{"compound": "Ca₄GeS₅(100) slab", "space_group": "I4", "system": "t_film = 17.7 Å", "method": "GGA-PBEsol", "specific surface energy [J/m²]": 0.6}
{"compound": "RhPt₅In₂", "space_group": "Pbam", "system": "neutral Pt vacancy (site 3 of 3), 32-atom host supercell, chemical potentials taken from the elemental phases", "method": "MS-PBEl", "remark": "doubtful: it includes the strain energy of another functional's geometry", "defect formation energy [eV]": 1.5}
{"compound": "BaIr₂", "space_group": "P4₃32", "system": "Cu-for-Ir substitution, sublattice concentration 1/16", "method": "GGA-PBEsol", "density of states N(E) averaged over approximately E_F ± 0.4 eV [states/eV per atom]": 0.619}
{"compound": "SrMg₂AuGa", "space_group": "I4mm", "system": "neutral Mg antisite on the Ga site, periodic cell with 25 atoms", "method": "OFR2", "density of states N(E) averaged over approximately E_F ± 0.4 eV [states/eV per atom]": 0.550}